With transition-state theory on HSE06-D3(BJ)//r²SCAN+rVV10, we obtain for the reaction O-H* + Ru(EtCp)(dmpd) → O-Ru(dmpd)* + EtCpH (Ru(EtCp)(dmpd) = (2,4-dimethylpentadienyl)(ethylcyclopentadienyl)ruthenium) on methylated amorphous SiO2 with 2.8 × 10¹⁴ Si-CH3/cm² and 1.4 × 10¹⁴ OH/cm² (SiOCH model) (1.45 nm² periodic slab, gas held at 10 Pa) (remark: r2SCAN+rVV10 missed its lab check on sticking probabilities; one patch of a glass that a learned potential made; the slab may have a lower form) a log10 of the rate constant of the reaction from the adsorbed state in s⁻¹ (250 °C) of -6.3. With transition-state theory on optB88-vdW//r²SCAN+rVV10, we obtain for the reaction [C4H9S]* + Mo(CO)6 → [C4H9S]Mo(CO)5* + CO at a full inhibitor layer of butanethiol (bound by BuSH → C4H9S* + ½ H2; 5.9 per nm²) on clean Mo(110) (1.54 nm² periodic slab, gas held at 10 Pa) (remark: not checked against measurements; a structure isn't fully relaxed; from a constrained structure, not a true saddle; the final products' energy is unknown; with estimated vibrations) a log10 of the net rate per site in s⁻¹, ignoring competing reactions (150 °C) of -62.5, a log10 of the net rate per site in s⁻¹, ignoring competing reactions (250 °C) of -51.0 and a log10 of the net rate per site in s⁻¹, ignoring competing reactions (350 °C) of -43.1. With transition-state theory on optB88-vdW//r²SCAN+rVV10, we obtain for bis(cyclopentadienyl)cobalt adsorbed on a full inhibitor layer of acetic acid (bound by AcOH → C2H3O2* + ½ H2; 6.8 per nm²), less one molecule per cell, on clean Co(0001) (1.47 nm² periodic slab, gas held at 10 Pa) (remark: not checked against measurements; its electronic state is in doubt; the inhibitors move aside, over an unknown barrier; with estimated vibrations) a log10 of the equilibrium fractional coverage by the intact molecule, ignoring reactions (250 °C) of -4.6. With r²SCAN+rVV10, we obtain for the reaction GeCl4 → GeCl3* + Cl* (opening one of the surface's Si-Si bonds) on Si(110), with one H on each top Si atom (1.25 nm² cell) (remark: a structure isn't fully relaxed) a Ge-Si distance at the transition state (a bond that the reaction forms) of 2.69 Å, a Cl-Si distance at the transition state (a bond that the reaction forms) of 2.24 Å, a Ge-Cl distance at the transition state (a bond that the reaction breaks) of 2.68 Å, a Si-Si distance at the transition state (a bond that the reaction breaks) of 2.58 Å and a lower bound on the transition state's imaginary frequency of 172 cm-1. Calculations on the reaction Ru(tmm)(CO)3 → Ru(tmm)(CO)2* + CO* (Ru(tmm)(CO)3 = tricarbonyl(trimethylenemethane)ruthenium) at a full inhibitor layer of FC6H4NH2 (bound by FC6H4NH2 → C6H5NF* + ½ H2; 2.5 per nm²) on clean Ru(0001) (1.57 nm² periodic slab, gas held at 10 Pa) with transition-state theory on optB88-vdW//r²SCAN+rVV10 (remark: not checked against measurements; from a constrained structure, not a true saddle; the inhibitors move aside, over an unknown barrier; the top may be a constrained point on the way into the layer; with estimated vibrations) yield a log10 of the net rate per site in s⁻¹, ignoring competing reactions (150 °C) of -12.0, a log10 of the net rate per site in s⁻¹, ignoring competing reactions (250 °C) of -10.1 and a log10 of the net rate per site in s⁻¹, ignoring competing reactions (350 °C) of -8.7. With rev-vdW-DF2//r²SCAN+rVV10, we obtain for the reaction Mo(cht)(CO)3 → Mo(cht)(CO)2* + CO* (Mo(cht)(CO)3 = tricarbonyl(cycloheptatriene)molybdenum) at a full inhibitor layer of acetylacetone (enol) (bound by Hacac → C5H7O2* + ½ H2; 3.4 per nm²) on TiN(100) (clean surface) (1.78 nm² supercell) (remark: not checked against measurements; from a constrained structure, not a true saddle; its electronic state is in doubt) an activation barrier (from the adsorbed state) of 4.59 eV. Calculations on bis(cyclopentadienyl)dimethylhafnium adsorbed on a full inhibitor layer of pyridine (bound by pyridine → C5H4N* + ½ H2; 4.7 per nm²) on clean Cu(111) (1.48 nm² supercell) with transition-state theory on r²SCAN+rVV10 (remark: not checked against measurements; with estimated vibrations) yield a Arrhenius activation energy of molecular desorption (250 °C) of 0.51 eV, a log10 of the prefactor of molecular desorption in s⁻¹ (250 °C) of 17.8, a log10 of the rate constant of molecular desorption in s⁻¹ (150 °C) of 11.8 and a log10 of the rate constant of molecular desorption in s⁻¹ (250 °C) of 12.9. Calculations on the reaction [C4H9S]* + LaCp3 → C5H5* + [C4H9S]La(C5H5)2* (LaCp3 = tris(cyclopentadienyl)lanthanum) at a full inhibitor layer of butanethiol (bound by BuSH + OH* → C4H9S* + H2O; 3.3 per nm²) on amorphous HfO2 with 6.7 OH per nm² (1.19 nm² cell) with r²SCAN+rVV10 (remark: not checked against measurements; one patch of a glass that a learned potential made) yield a reaction energy (from the separated reactants to the separated products) of 1.70 eV. With optB88-vdW//r²SCAN+rVV10, we obtain for the reaction MoCp2H2 → MoH(C5H5)2* + H* (MoCp2H2 = bis(cyclopentadienyl)dihydridomolybdenum) at a full inhibitor layer of butanethiol (bound by BuSH → C4H9S* + ½ H2; 6.1 per nm²), less one molecule per cell, on clean W(110) (1.48 nm² supercell) (remark: not checked against measurements; other bonds change too; the inhibitors move aside, over an unknown barrier; the reference layer relaxed to a lower form) a reaction energy (from the separated reactants to the adsorbed products) of 0.34 eV. With HSE06-D3(BJ)//r²SCAN+rVV10, we obtain for the reaction Ru(EtCp)2 → C14H17Ru* + H* (by C-H scission; Ru(EtCp)2 = bis(ethylcyclopentadienyl)ruthenium) at a full inhibitor layer of butylphosphonic acid (bound by BuPO3H2 + OH* → PC4H10O3* + H2O; 3.4 per nm²) on amorphous MoO3 with 4.1 OH/nm² (model of the native oxide on Mo) (1.46 nm² supercell) (remark: not checked against measurements; a structure isn't fully relaxed; from a constrained structure, not a true saddle; one patch of a glass that a learned potential made) a transition-state energy (relative to the separated reactants) of 1.56 eV, an activation barrier (from the adsorbed state) of 2.18 eV and a shift of the transition-state energy by the inhibitor (inhibited less uninhibited surface, each at its best site) of 1.56 eV. With transition-state theory on r²SCAN+rVV10, we obtain for H2 adsorbed on amorphous Ta2O5 with 4.7 OH per nm², carrying the product of O-H* + Ru(acac)2(CO)2 → O-Ru(acac)(CO)2* + Hacac (1.27 nm² periodic slab, gas held at 10 Pa) (remark: not checked against measurements; one patch of a glass that a learned potential made; the precursor's own reaction is doubtful; the reference surface relaxed to a lower form; the slab has a lower form) a log10 of the equilibrium fractional coverage by the intact molecule, ignoring reactions (250 °C) of -7.3. With transition-state theory on rev-vdW-DF2//r²SCAN+rVV10, we obtain for the reaction MoO2Cl2 → MoO2Cl* + Cl* at a full inhibitor layer of aniline (bound by aniline → C6H6N* + ½ H2; 3.0 per nm²), less one molecule per cell, on clean Rh(111) (0.99 nm² periodic slab, gas held at 10 Pa) (remark: not checked against measurements; its electronic state is in doubt; r2SCAN+rVV10's magnetism here may be an artefact; with estimated vibrations) a Arrhenius activation energy of the reaction from the adsorbed state (400 °C) of 1.03 eV, a log10 of the rate constant of the reaction from the adsorbed state in s⁻¹ (400 °C) of 5.5, a log10 of the reverse rate constant in s⁻¹ (400 °C) of 12.2 and a log10 of the forward rate per site in s⁻¹, ignoring the reverse reaction (400 °C) of 4.1. With transition-state theory on optB88-vdW//r²SCAN+rVV10 (no better than guessing on published processes), we obtain for the initial uptake of tetrakis(ethylmethylamido)hafnium with no inhibitor on bare Cu(100) versus amorphous SiO2 with 4.1 OH per nm² (precursor at 10 Pa) (remark: r2SCAN+rVV10 missed its lab check on sticking probabilities; first steps on ideal surfaces, not a film's selectivity; one patch of a glass that a learned potential made; the limits are for a further step that takes 1 s or no time; the slab has a lower form; this approach missed its lab check on selectivity; uptake on Cu(100) may be too high; uptake on SiO2 may be too high) a lower limit of log10 of the uptake rate on Cu(100) over that on SiO2 (250 °C) of -1.1 and a lower limit of log10 of the uptake rate on Cu(100) over that on SiO2 (350 °C) of -2.4. With transition-state theory on HSE06-D3(BJ)//r²SCAN+rVV10, we obtain for the reaction MoOCl3* + H2 → MoHOCl2* + HCl on Cu2O(100) with 5.6 bridging OH/nm² standing in for copper's native oxide, carrying the product of the reaction O-H* + MoOCl4 → O-MoOCl3* + HCl (1.43 nm² periodic slab, gas held at 10 Pa) (remark: not checked against measurements; its electronic state is in doubt; the precursor's own reaction is doubtful) a Arrhenius activation energy of the reaction from the adsorbed state (250 °C) of 0.91 eV, a log10 of the rate constant of the reaction from the adsorbed state in s⁻¹ (250 °C) of 0.9, a log10 of the reverse rate constant in s⁻¹ (250 °C) of 11.4, a Arrhenius activation energy of desorption of the gaseous product (250 °C) of 0.37 eV, a log10 of the rate constant of desorption of the gaseous product in s⁻¹ (250 °C) of 11.2 and a log10 of the reaction probability per collision (250 °C) of -11.5. With transition-state theory on rev-vdW-DF2//r²SCAN+rVV10, we obtain for the reaction [C6H6N]H* + Hf(NMe2)4 → [C6H6N]Hf(NMe2)3* + HNMe2 (Hf(NMe2)4 = tetrakis(dimethylamido)hafnium) at a full inhibitor layer of aniline (bound by aniline → aniline*; 0.9 per nm²) on non-crystalline Al2O3 with an areal fluorine density of 7.2 atoms nm⁻² (1.11 nm² periodic slab, gas held at 10 Pa) (remark: not checked against measurements; an unconfirmed saddle; one patch of a glass that a learned potential made; the slab has a lower form; with estimated vibrations) a Arrhenius activation energy of the reaction from the adsorbed state (250 °C) of 0.43 eV, a log10 of the rate constant of the reaction from the adsorbed state in s⁻¹ (250 °C) of 9.0, a log10 of the reverse rate constant in s⁻¹ (250 °C) of 8.3 and a log10 of the reaction probability per collision (250 °C) of -1.2. Calculations on (cyclopentadienyl)tris(dimethylamido)hafnium adsorbed on hydroxylated hexagonal La2O3(0001), with 10.0 OH per nm² (1.20 nm² cell) with ωB97M-V//r²SCAN+rVV10 (remark: not checked against measurements; includes a rearrangement of the surface; the slab has a lower form; the surface has many forms, and lower ones may exist) yield a molecular adsorption energy (negative if bound) of -1.41 eV.